Computed values

At the rev-vdW-DF2 level, the band of the O-H stretch of hydrogen-bonded OH bonded to Si (one mode per cell) at the reacting site after the step O-H* + SiMe3(NMe2) → O-SiMe3* + HNMe2 on (0001) surface of β-Si$_{3}$N$_{4}$ bearing 6.0 OH and 6.0 NH per square nanometer (1.5 nm² surface cell) (remark: such values missed their lab check in r2SCAN+rVV10; the product may have lower forms) shows a harmonic frequency of 3345 cm-1. At the LAK with a full core hole on r2SCAN geometries level, an O atom (neighbours Ga at 1.86 Å (which has 4 O), Zn at 2.02 Å (4 O), Zn at 2.04 Å (4 O), In at 2.20 Å (5 O)) in amorphous In-Ga-Zn oxide (In:Ga:Zn = 2:1:3) (defect-free, quenched sample 2, 1 eV broadening, energy scale calibrated to ZnO's measured peak) (remark: not checked against measurements; a learned potential made the glass) shows an oxygen K-edge photoabsorption cross section at peak 1 of 3 of 1.10 Mb, a X-ray absorption cross-section σ at the 2nd of 3 O K-edge peaks of 1.17 Mb and a photoabsorption cross-section σ at the 3rd of 3 O K-edge peaks of 0.32 Mb.